When ScGe₂SbS₅ (space group #8) is calculated with HSE06, the mass density is 3.682 g cm⁻³, the mean nearest-neighbour (NN) spacing is 2.436 Å, the a is 12.33 Å, the length of lattice vector b is 5.382 Å, the c-axis lattice parameter is 8.761 Å and the lattice parameter β (conventional cell) is 132.9 deg.

We ran PBEsol on MgCdAl₄O₈ (space group #216) and found that its static dielectric constant is 9.